compound; symmetry; case; method; result
InMnCdCl₅; C2/c; -; r2SCAN+U+rVV10 shifted to the HSE06 gap; "static index of refraction (electronic only) 1.89; optical dielectric constant 3.56; refractive index at 589 nm 1.94; Δn(λ → ∞) 0.026; birefringence (λ = 589 nm) 0.028; V-number 23"
La3Ni9Si2; Immm; -; DFT-r2SCAN; "real dielectric function ε1(633 nm) -2.9; ε″(633 nm) 22"
HfNp₂Na₃S₆; C2/m; -; DFT-r2SCAN; (ρλ)_max (worst transport axis) 127 ×10⁻¹⁶ Ω m²
Cu₂Mg₄Sr; P4₂/mnm; -; DFT-r2SCAN; N(EF) 0.45 per eV per atom
AuPdF₆; P2₁/c; -; DFT-HSE06; theoretical energy gap 1.72 eV
TlVO₉S₂; P2₁2₁2₁; -; DFT-r2SCAN; "bandgap pressure coefficient αP -116 meV/GPa; theoretical change in band gap per unit volumetric strain 3.12 eV; theoretical rate of change of the minimum vertical gap with the natural logarithm of volume 1.78 eV; K 27.0 GPa"
Ba3Gd2O7; I4/mmm; -; DFT-r2SCAN; "elastic stiffness C11 176 GPa; elastic stiffness C12 53.1 GPa; elastic stiffness C13 53.9 GPa; elastic stiffness C33 181 GPa; elastic stiffness C44 41.9 GPa; elastic stiffness C66 43.3 GPa"
Mg2B24C; P-4n2; -; DFT-r2SCAN; "number of electrons in occupied 2p states per B atom 2.4; occupied B 2p band centre relative to the VBM -4.76 eV; number of electrons in occupied 2p states per C atom 3.5; occupied C 2p band centre relative to the VBM -3.79 eV"
DyTbS₂Cl₂; Pmm2; -; r2SCAN+rVV10 shifted to the HSE06 gap; "static index of refraction (electronic only) 2.10; optical dielectric constant 4.40; refractive index at 589 nm 2.18; Δn(λ → ∞) 0.180; birefringence (λ = 589 nm) 0.226; V-number 19"
ordered La₂Se₂.₅S₀.₅; Immm; -; r2SCAN+rVV10 shifted to the HSE06 gap; "static index of refraction (electronic only) 2.52; optical dielectric constant 6.36; refractive index at 589 nm 2.76; Δn(λ → ∞) 0.041; birefringence (λ = 589 nm) 0.086; direct absorption edge (α = 1 μm⁻¹) 2.28 eV"
Ir₂NiLa₄; C2/m; 193Ir Mössbauer spectroscopy; DFT-r2SCAN; isomer shift (IS) at the Ir site relative to Ir metal 3.19 mm/s
VKCl₄; I4̄; -; r2SCAN+U+rVV10 shifted to the HSE06 gap; "static index of refraction (electronic only) 1.73; optical dielectric constant 2.98; refractive index at 589 nm 1.77; Δn(λ → ∞) 0.017; birefringence (λ = 589 nm) 0.019; V-number 23"
Y2TaIr4Ga3; P-4m2; -; DFT-r2SCAN; "reflectance at 450 nm 50 %; reflectance at 550 nm 46 %; reflectance at 633 nm 49 %; reflectance at 650 nm 50 %"
MgAu2Al3; Pmc21; -; DFT-r2SCAN; ΔHf -0.41 eV per atom
KSbCl6; C2/c; -; r2SCAN+rVV10; "distance between the nearest antimony and chlorine atoms 2.38 Å; distance between the nearest potassium and chlorine atoms 3.23 Å"
TiUNa₂Se₄; P2/m; -; r2SCAN shifted to the HSE06 gap; "theoretical absorption threshold measured from the band-gap energy 0.03 eV; direct absorption edge (α = 10 μm⁻¹) 1.32 eV; direct-transition absorption coefficient α(589 nm) 29 per μm; limiting efficiency of a 0.5-micrometre-thick solar cell based on the direct absorption spectrum 32.0 %"